Simulation summary

cubic sodium thioantimonate in I-43m, #217, (001) slab, 7.1 Å thick film by LDA (remark: doubtful: it includes the strain energy of another functional's geometry) → surface energy 0.40 J/m2
D022 VNi<sub>3</sub>, (100) slab, 8.7 Å thick film by MEAM (force field) → surface energy 2.08 J/m2